Computed values

* amorphous oxide with a metal composition of In:Ga:Zn = 1:1:4, Zn atom (bonded to 4 O; 3.64 Å from the defect) at an O vacancy (charge +2; the missing O was bonded to 2 Ga and 1 Zn; nearest metals Zn at 2.6 Å, Ga at 3.0 Å, Zn at 3.1 Å, Ga at 3.1 Å and In at 3.1 Å): DFT-r2SCAN (remark: not checked against measurements; a learned potential made the glass; includes a lasting rearrangement of the glass; without the cell's charged background, about 0.2 eV higher per unit of positive charge; with the core hole its sign may differ) initial-state Zn 1s core-level binding energy shift relative to the Zn average in the defect-free film -0.31 eV, change in the atom's initial-state Zn 1s binding energy on introducing the defect -0.13 eV
* amorphous WO3 with 4.1 OH per nm² (a model of tungsten's native oxide), inhibitor layer of trimethoxy(propyl)silane (bound by Si(nPr)(OMe)3 + H* → SiC5H13O2* + CH4O), 1.46 nm² cell: ωB97M-V//r2SCAN+rVV10 (remark: r2SCAN+rVV10 missed its lab check on layers' densities and losses; one patch of a glass that a learned potential made) ΔE_rxn per added molecule, 0 → 0.7 nm⁻² -0.99 eV, ΔE_rxn per added molecule, 0.7 → 1.4 nm⁻² -0.71 eV, ΔE_rxn per added molecule, 1.4 → 2 nm⁻² -0.81 eV, ΔE_rxn per added molecule, 2 → 2.7 nm⁻² 0.14 eV
* gas-phase reaction HfCl4 + cyclo[NHSiH2NHSiH2] → Hf(NHSiH2NHSiH2Cl)Cl3, second reactant: a molecular model of a silazane ring of two Si; surface modeled: silicon nitride: transition-state theory with Eckart tunneling on ωB97M-V//ωB97X-D3(BJ) (remark: not checked against measurements; a structure keeps a stray imaginary mode; overstated, as the saddle lies below the reactants) log10 per-collision reaction probability (HPL, 100 °C) -2.7, log10 per-collision reaction probability (HPL, 200 °C) -3.3, log10 per-collision reaction probability (HPL, 300 °C) -3.7, log10 per-collision reaction probability (HPL, 400 °C) -3.9
* amorphous indium gallium zinc oxide (In:Ga:Zn = 4:2:3 in atomic ratio) with interstitial hydrogen, realization no. 2 of the 168-atom cell, electron chemical potential at the CBM, atomic reference ½H2: DFT-r2SCAN (remark: a learned potential made the glass; not checked against measurements) site-minimum formation energy, charge +1 -1.53 eV, E_form at the most stable site (q = -1, hydride only for q = -1) 0.66 eV
* the reaction Ir(acac)(CO)2* + O* → Ir(CH3C(O)CC(CH3)O)(CO)2* + OH* on Ir(211), acac: acetylacetonate: rev-vdW-DF2 d(C–H) at the transition state for the bond being cleaved 1.65 Å, H-O separation at the saddle point for the nascent bond 1.08 Å, modulus of the imaginary harmonic frequency of the transition structure on a rigid slab 631 cm⁻¹, Bader charge on the adsorbate in the transition state (net) -1.16 e, ΔZPE‡ (forward) -0.16 eV
* reaction Ru(Cp)* + H* → Ru* + CpH* on Ru(10-15): RPBE//rev-vdW-DF2 (remark: the saddle is only one stage's, and another may be higher; the barrier may be far too high, as the path may not begin at the reactant's lowest pose; DFT didn't follow the whole path) activation barrier from reactants adsorbed at infinite separation 1.61 eV
* SiCl2 adsorbate on NiSi2(111), Si-terminated: RPBE//rev-vdW-DF2 (remark: the same calculation in rev-vdW-DF2 missed its lab check) adsorption energy E_ads (negative = bound) -1.18 eV, energy of formation from HCl(g), SiH4(g) and H2(g) -1.27 eV
* ion-pair production in the gas phase (e + GeI2 → GeI⁺ + I⁻ + e): B2GP-PLYP-D3(BJ)//ωB97X-D3(BJ) (remark: not checked against measurements) Eth (thermochemical, 0 K) 6.95 eV
* amorphous Ga-Zn-O with Ga:Zn = 1:5, O atom (bonded to 1 Ga and 2 Zn at 1.79 to 1.97 Å), quenched, defect-free, sample ID 2: r2SCAN with semicore states (remark: such values missed their lab check; a learned potential made the glass) ¹⁷O quadrupolar coupling constant C_Q 4.06 MHz
* Al at the Σ13 (431)[-111] symmetric tilt grain boundary in bcc Mo, one solute atom per 1.01 nm²: RPBE (remark: the same calculation in r2SCAN missed its lab check) solute segregation energy to the lowest-energy site from a substitutional site in bulk Mo (negative if bound) -0.11 eV
* loss of one Cl atom from adsorbed AlCl2 to the Ni(111) surface, leaving AlCl* and Cl*: r2SCAN+rVV10//rev-vdW-DF2 (remark: this method puts whole depositions too far uphill) surface reaction energy ΔE, each adsorbate in its own cell -0.31 eV
* amorphous In-Zn oxide (In:Zn = 1:5), Zn atom (bonded to 4 O; 3.80 Å from the defect) at an O vacancy holding one H (charge +1; as H on metal; the missing O was bonded to 4 Zn; nearest metals Zn at 2.0 Å, Zn at 2.1 Å, Zn at 2.2 Å, Zn at 2.6 Å and Zn at 3.6 Å): DFT-r2SCAN (remark: not checked against measurements; a learned potential made the glass; includes a lasting rearrangement of the glass; without the cell's charged background, about 0.2 eV higher per unit of positive charge; with the core hole its sign may differ) initial-state Zn 1s core-level binding energy shift relative to the Zn average in the defect-free film 1.14 eV, change in the atom's initial-state Zn 1s binding energy on introducing the defect 0.19 eV
* diamond cubic Si in Fd-3m, interstitial C, neutral: DFT-r2SCAN (remark: rough, as its electronic state depends on the k-points; rough, as an atom is too loosely held to be harmonic) smallest eigenvalue of the on-site force-constant matrix of C 1.4 eV/Å², middle eigenvalue of the on-site force-constant matrix of C 29.6 eV/Å², largest eigenvalue of the on-site force-constant matrix of C 33.2 eV/Å²
* HF2⁻-induced splitting of the Si–N bond of the water-solvated silicon nitride cluster SiF3-NH2, 3 additional explicit H₂O, etchant at 1 mol L⁻¹, associative reaction path: LC-ωPBE-D3(BJ)/SMD//B3LYP-D4 (remark: this method missed its lab check) ΔG(separated reactants → TS4) at 25 °C (H transfer with Si–N bond breaking) -23.9 kJ mol⁻¹, ΔG of the product complex vs. separated reactants (25 °C) -98.1 kJ mol⁻¹
* gas-phase dissociative ionization e⁻ + Mo(SiMe3)F5 → Mo(SiMe3)F4 + F⁺ + 2 e⁻: ωB97M-V//ωB97X-D3(BJ) (remark: not checked against measurements; the neutral has a lower form) Eth (thermochemical, 0 K) 21.06 eV
* tungsten carbide (W2C) in P-31m, #162, Ag_{C} center, most stable of the symmetry-inequivalent sites: DFT-r2SCAN (remark: not checked against measurements) solution energy of Ag relative to bulk Ag and diamond 6.29 eV